1. HfNiSn (hafnium nickel tin) (space group P6<sub>3</sub>/mmc, no. 194): PET-OMat-S (machine-learned potential) heat of formation -0.42 eV per atom